DFT results

Formula & Symmetry & Case & Functional & Remark & Result & measured \\
\hline
BiSbSe2Te & R3m & - & optB88-vdW & doubtful: it includes the strain energy of another functional's geometry & formation energy per atom -0.25 eV/atom & - \\
W$_{2}$MoN$_{3}$ & P$\bar{6}$m2 & substitutional antimony impurity at the tungsten site (Sb$_\text{W}$), 1 out of 8 & r²SCAN & - & near-Fermi-level density of states (DOS, window half-width ≈ 0.4 eV) 0.290 states/eV per atom & - \\
MgZnO$_{2}$(11$\bar{2}$0) slab & P3m1 & slab thickness = 4.9 Å & SevenNet-l3i5+D3(BJ) (machine-learned potential) & - & surface energy per unit area 1.44 J m⁻² & - \\
KLaC$_{2}$O$_{6}$ & Cm & - & GGA-PBEsol & - & shortest interatomic distance d$_{min}$ 1.250 Å & - \\
BaNi2P4 & I4/mmm & neutral Ba vacancy, 28-atom cell, from the pure elements & GGA-PBE & doubtful: it includes the strain energy of another functional's geometry & formation enthalpy 3.88 eV & - \\
carborundum(11$\bar{2}$0) slab & R$\bar{3}$m & slab thickness = 4.6 Å & Tersoff (force field) & - & surface energy per unit area 2.31 J m⁻² & SiC (hexagonal, P63mc): mean surface energy = 3 J/m² \\
AlIn$_{2}$Ga$_{3}$P$_{6}$ & Cm & - & GGA-PBEsol & - & hole conductivity effective mass (directional harmonic mean) 0.223 mₑ; excess enthalpy over a mechanical mixture of Cm InGaP$_{2}$ and Cm AlGaP$_{2}$ 0.908 meV atom⁻¹ & - \\
LaNiBN & P4/nmm & - & GGA-PBEsol & - & near-Fermi-level density of states (DOS, window half-width ≈ 0.2 eV) 0.427 states/eV per atom & - \\
nickeline (nickel monoarsenide) & P6$_{3}$/mmc & (11$\bar{2}$0)-oriented surface, slab thickness = 9.1 Å & LDA & - & near-Fermi-level density of states (DOS, window half-width ≈ 0.4 eV) 0.591 states/eV per atom & - \\
Li$_{3}$Ag(0001) slab & P6$_{3}$/mmc & slab thickness = 11.6 Å & WC & - & near-Fermi-level density of states (DOS, window half-width ≈ 0.2 eV) 0.492 states/eV per atom & - \\
HfNbAlC(11$\bar{2}$0) slab & P$\bar{3}$m1 & slab thickness = 8.0 Å & GGA-PBE & - & ⟨d$_{NN}$⟩ 2.310 Å; extent of the slab's atomic coordinates along the surface normal 6.452 Å; shortest interatomic distance d$_{min}$ 2.080 Å & - \\
Ti$_{2}$SiGe(100) slab & Pmn2$_{1}$ & slab thickness = 5.5 Å & r²SCAN & - & work function 4.11 eV & - \\
Zn$_{4}$S$_{2}$SeTe(010) slab & Cm & slab thickness = 8.1 Å & GGA-PBE & - & surface energy per unit area 0.28 J m⁻² & - \\
hexagonal perovskite caesium magnesium chloride(11$\bar{2}$0) slab & - & slab thickness = 7.5 Å & GGA-PBEsol & - & E$_{vac}$ − E$_{VBM}$ 6.64 eV & - \\
tantalum(IV) selenide & P6$_{3}$/mmc & substitutional bismuth impurity at the tantalum site (Bi$_\text{Ta}$), 1 out of 8 & LDA & doubtful & near-Fermi-level density of states (DOS, window half-width ≈ 0.4 eV) 0.565 states/eV per atom & - \\
SnGe$_{2}$N$_{4}$ & Imma & - & PET-OMAD-S (machine-learned potential) & - & formation energy per atom 0.00 eV/atom & - \\
chalcopyrite-type LiPN$_{2}$ & - & neutral missing nitrogen atom (v$_\text{N}$), supercell size: 32 atoms & GGA-PBE & - & calculated widest band gap in the vicinity of the Fermi level 1.457 eV; calculated gap between the highest occupied and lowest unoccupied levels 0.382 eV & - \\
beta-Mn-type Mo$_{3}$Al$_{2}$C & - & substitutional silicon impurity at the carbon site (Si$_\text{C}$), 1 out of 4 & GGA-PBE & doubtful: it includes the strain energy of another functional's geometry & substitution energy E$_{sub}$ 1.17 eV & - \\
Ca4AlBi & P4mm & Sr substituting for Ca (5-fold site), 1 in 16 & SevenNet-l3i5 (machine-learned potential) & - & substitution energy E$_{sub}$ -0.16 eV & - \\
NbSiC$_{2}$ & P6$_{3}$mc & neutral missing silicon atom (v$_\text{Si}$), supercell size: 32 atoms & GGA-PBE & - & mean radial displacement of the defect's first coordination shell (positive outward) 0.201 Å; maximum host-atom displacement 0.255 Å & - \\
M'-yttrium orthotantalate & P2/c & neutral tantalum-on-yttrium antisite (Ta$_\text{Y}$), relative to the pure elements, supercell of 24 atoms & GGA-PBE & doubtful & formation enthalpy 5.75 eV & - \\
Ta$_{3}$Ti & Fm$\bar{3}$m & - & GGA-PBE & - & calculated band gap E$_{g}$ 0.00 eV & - \\
MoWTe$_{4}$ & C2/m & - & rVV10 & - & lattice constant a 29.14 Å; unit cell dimension b 3.599 Å; unit-cell parameter c 6.234 Å & - \\
Ge$_{3}$Si(11$\bar{2}$0) slab & P3m1 & slab thickness 8.0 Å, H-passivated & GGA-PBE & - & distance between the slab's top and bottom atomic planes, not counting H 6.005 Å; shortest distance between non-H atoms 2.414 Å & - \\